First-principles data

Within r2SCAN, 1T-SnSe₂ in P3̄m1 (temperature: 300, carriers: holes, doping: 20) is found to have a share of polar phonons in the pure crystal's scattering of holes at 300 K of 83 %, a rate at which polar phonons scatter holes in the pure crystal at 300 K of 72.0 per ps, a holes' deformation potential of 2.5 eV and an electronic permittivity, as AMSET was given it of 9.2.
InGa12AlN14 in Pmc21 was studied in AMSET (r2SCAN's bands fitted to HSE06's, with spin-orbit coupling), where its share of polar phonons in the pure crystal's scattering of holes at 300 K equals 72 %, its ratio of the best axis's peak power factor with holes at 300 K by AMSET to the worst axis's at that doping equals 4.5, its peak power factor with holes at 300 K by AMSET along the best axis equals 15.9 μW/(cm K²), its conductivity with 10¹⁹ holes per cm³ at 300 K by AMSET equals 41 S/cm and its mobility with 10¹⁹ holes per cm³ at 300 K by AMSET equals 26 cm²/(V s).